DFT results

1. previously adsorbate-free (110) face of InP loaded with 4.1 HCl per square nanometer, 1.47 nm^2 surface supercell: r2SCAN+rVV10 (remark: from a provisional projection) average H–P ICOHP of added H bonded to 1 P -6.53 eV, ⟨ICOBI⟩(H–P), added H, CN_P = 1 0.95